Simulation summary

At the rev-vdW-DF2 level, the reaction RuO(Me-amd)* → Ru(Me-amd)* + O* on Ru(10-11) (Me-amd: N,N'-dimethylacetamidinate) (remark: this method missed its lab check) shows an activation energy from the adsorbed reactant of 0.33 eV.